First-principles data

| Crystal | Space group | Method | Remark | Maximum magnetic moment on an individual atom [μ_B] | Magnetisation μ<sub>0M</sub> [T] | Magnetic energy difference ΔE = E<sub>other</sub> − E<sub>FM</sub> (lowest-energy other order) [meV per magnetic atom] |
|---|---|---|---|---|---|---|
| Y<sub>24</sub>Al<sub>7</sub>RhO<sub>48</sub> | P1, #1 | r²SCAN | the magnetic order is undecided | 0.94 | 0.02 | 0.0 |